First-principles data

Task: estimate the TASK on r2SCAN+rVV10 geometries result for a shorted capacitor of polar (Pca21) Hf0.5Zr0.5O2 (001) between Si-ended CoSi2(001) electrodes (8 cation planes thick, ordered alloy, fluorite-type CoSi2 strained to fit the film, abrupt single-domain model, polarization counted from cubic fluorite, with 1 O removed for each outermost cation at its top interface, polarized toward the top interface) (remark: the same calculation in HSE06 missed its lab check; the electrode is strained by up to 5.1%).
Answer: electron barrier (interface that the polarization points away from) 1.63 eV, electron barrier (interface that the polarization points toward) 0.42 eV, hole barrier (interface that the polarization points away from) 3.66 eV and hole barrier (interface that the polarization points toward) 4.87 eV

Task: estimate the PBEsol with a finer k-mesh on r2SCAN+rVV10 geometries result for a wurtzite AlN(0001) thin-film capacitor with its top and bottom Pt(110) electrodes shorted together (8 cation layers thick, fcc Pt strained to match the film, abrupt interfaces, single domain) (remark: the same calculation in HSE06 missed its lab check; an electrode reconstructed).
Answer: electron barrier (interface that the polarization points away from) 3.02 eV, electron barrier (interface that the polarization points toward) 2.90 eV, hole barrier (interface that the polarization points away from) 1.19 eV and hole barrier (interface that the polarization points toward) 1.32 eV

Q: What does LDA on r2SCAN+rVV10 geometries give for an orthorhombic (Pca2_1) Hf0.5Zr0.5O2(111) ferroelectric capacitor with Ru(0001) electrodes at zero bias (6 cation planes thick, ordered alloy, hcp Ru strained to fit the film, abrupt single-domain model, polarization counted from cubic fluorite, with Nb in place of all the outermost cations and 1/2 O added for each outermost cation at its top interface, polarized away from the top interface) (remark: the same calculation in HSE06 missed its lab check)?
A: The electron barrier (interface that the polarization points away from) is 1.20 eV, the electron barrier (interface that the polarization points toward) is 1.70 eV, the hole barrier (interface that the polarization points away from) is 2.75 eV and the hole barrier (interface that the polarization points toward) is 2.25 eV.

Task: estimate the PBEsol with a finer k-mesh on r2SCAN+rVV10 geometries result for an MFM capacitor of tetragonal (P4mm) PbTiO3 (001) with its Co-terminated CoAl(001) top and bottom electrodes shorted (abrupt interfaces, CsCl-type CoAl strained to match a single-domain, PbO-terminated film of 17 cation planes) (remark: the same calculation in HSE06 missed its lab check; sensitive to spin; carriers spilled into the film in r2SCAN+rVV10, so barriers and fields reflect a pinned band edge, not the interface).
Answer: electron barrier (interface that the polarization points away from) 0.55 eV, electron barrier (interface that the polarization points toward) -0.11 eV, hole barrier (interface that the polarization points away from) 1.13 eV and hole barrier (interface that the polarization points toward) 1.79 eV

Q: What does HSE06 band edges on the r2SCAN+rVV10 line-up give for an orthorhombic (Pca2_1) Hf0.5Zr0.5O2(001) ferroelectric capacitor with W(110) electrodes at zero bias (8 cation planes thick, ordered alloy, bcc W strained to fit the film, abrupt single-domain model, polarization counted from cubic fluorite, with Ta in place of all the outermost cations and 1/2 O added for each outermost cation at its top interface, polarized away from the top interface) (remark: this method missed its lab check)?
A: The electron barrier (interface that the polarization points away from) is 2.39 eV, the electron barrier (interface that the polarization points toward) is 2.41 eV, the hole barrier (interface that the polarization points away from) is 3.42 eV and the hole barrier (interface that the polarization points toward) is 3.40 eV.

Q: What does RPBE on r2SCAN+rVV10 geometries give for the NbN(110)/w-AlN(0001)/NbN(110) heterostructure under short-circuit boundary conditions (8 cation layers thick, rock-salt NbN strained to match the film, abrupt interfaces, single domain) (remark: the same calculation in HSE06 missed its lab check)?
A: The electron barrier (interface that the polarization points away from) is 2.62 eV, the electron barrier (interface that the polarization points toward) is 1.96 eV, the hole barrier (interface that the polarization points away from) is 1.70 eV and the hole barrier (interface that the polarization points toward) is 2.36 eV.

Q: What does RPBE on r2SCAN+rVV10 geometries give for a shorted capacitor of polar (Pca21) Hf0.5Zr0.5O2 (001) between Ir(111) electrodes (8 cation planes thick, ordered alloy, fcc Ir strained to fit the film, abrupt single-domain model, polarization counted from cubic fluorite) (remark: the same calculation in HSE06 missed its lab check; the electrode is strained by up to 6.7%)?
A: The electron barrier (interface that the polarization points away from) is 2.57 eV, the electron barrier (interface that the polarization points toward) is 2.68 eV, the hole barrier (interface that the polarization points away from) is 1.61 eV and the hole barrier (interface that the polarization points toward) is 1.50 eV.

Task: estimate the spin-polarized r2SCAN+rVV10 on geometries relaxed without spin result for a zero-bias junction of FE Hf0.5Zr0.5O2(001) (Pca2_1) with O-terminated IrO2(100) on both sides (8 cation planes thick, ordered alloy, rutile IrO2 strained to fit the film, abrupt single-domain model, polarization counted from cubic fluorite) (remark: the same calculation in HSE06 missed its lab check; the film became distorted at an interface).
Answer: electron barrier (interface that the polarization points away from) 3.54 eV, electron barrier (interface that the polarization points toward) 1.77 eV, hole barrier (interface that the polarization points away from) 1.05 eV and hole barrier (interface that the polarization points toward) 2.82 eV

Task: estimate the r2SCAN+rVV10 result for a shorted SrRuO3(001)/PbTiO3(001)/SrRuO3(001) MFM stack (tetragonal P4mm ferroelectric, SrO electrode termination) (13 cation planes thick, ending in TiO2, cubic perovskite SrRuO3 strained to fit the film, abrupt single-domain model, polarity named as it started) (remark: the same calculation in HSE06 missed its lab check; the film lost most of its polarization as it relaxed; sensitive to spin).
Answer: electron barrier (interface that the polarization points away from) 1.04 eV, electron barrier (interface that the polarization points toward) 0.50 eV, hole barrier (interface that the polarization points away from) 0.82 eV and hole barrier (interface that the polarization points toward) 1.36 eV

Q: What does HSE06 band edges on the r2SCAN+rVV10 line-up give for a shorted capacitor of tetragonal (P4mm) BaTiO3 (001) between V(001) electrodes (16 cation planes thick, ending in TiO2 below and BaO above, bcc V strained to fit the film, abrupt single-domain model, polarized away from the top interface) (remark: this method missed its lab check; the electrode is strained by up to 5.9%; carriers spilled into the film in r2SCAN+rVV10, so barriers and fields reflect a pinned band edge, not the interface)?
A: The electron barrier (interface that the polarization points away from) is 0.00 eV, the electron barrier (interface that the polarization points toward) is 0.35 eV, the hole barrier (interface that the polarization points away from) is 3.33 eV and the hole barrier (interface that the polarization points toward) is 2.98 eV.

Q: What does PBEsol on r2SCAN+rVV10 geometries give for a shorted SrRuO3(001)/BaTiO3(001)/SrRuO3(001) MFM stack (tetragonal P4mm ferroelectric, SrO electrode termination) (thickness 17 cation planes, terminated by TiO2, in-plane biaxial strain -2%, SrRuO3 in the cubic perovskite structure strained to match the ferroelectric, abrupt junctions, single-domain state) (remark: the same calculation in HSE06 missed its lab check; sensitive to spin; a band edge is near the Fermi level in r2SCAN+rVV10, so carriers may spill into the film)?
A: The electron barrier (interface that the polarization points away from) is 1.05 eV, the electron barrier (interface that the polarization points toward) is -0.05 eV, the hole barrier (interface that the polarization points away from) is 0.80 eV and the hole barrier (interface that the polarization points toward) is 1.90 eV.

Q: What does HSE06 band edges on the r2SCAN+rVV10 line-up give for an orthorhombic (Pca2_1) Hf0.5Zr0.5O2(001) ferroelectric capacitor with Mo(110) electrodes at zero bias (8 cation planes thick, ordered alloy, bcc Mo strained to fit the film, abrupt single-domain model, polarization counted from cubic fluorite, with 1/2 O removed and 1/2 N added for each outermost cation at its top interface, polarized away from the top interface) (remark: this method missed its lab check)?
A: The electron barrier (interface that the polarization points away from) is 1.93 eV, the electron barrier (interface that the polarization points toward) is 1.86 eV, the hole barrier (interface that the polarization points away from) is 3.84 eV and the hole barrier (interface that the polarization points toward) is 3.91 eV.